Computed values

Calculations on F on O's site next to F on O's site in HfZrO4 (space group Pc) (polar orthorhombic phase, Hf and Zr in alternate (001) planes, charge +1, spin 1/2, on the O site with 1 Hf and 2 Zr at a mean 2.11 Å and the O site with 2 Hf and 1 Zr at a mean 2.11 Å, about C1 symmetry, nucleus: Zr with 7 O at 2.06 to 2.26 Å, 3.42 Å from the atom with the most spin) with DFT-HSE06 (remark: not checked against measurements; this charge is never the stable one) yield a quadrupole coupling eQVzz/h of ⁹¹Zr of -21.2 MHz and a field-gradient asymmetry η of 0.53.

With r²SCAN on HSE06 geometries, we obtain for Y_Zr–Ta_Zr in m-O2Zr (charge -1, spin 1/2, about C1 symmetry, nucleus: Zr with 7 O at 2.01 to 2.31 Å, 3.93 Å from the atom with the most spin) (remark: not checked against measurements) a quadrupole coupling eQVzz/h of ⁹¹Zr of -28.3 MHz.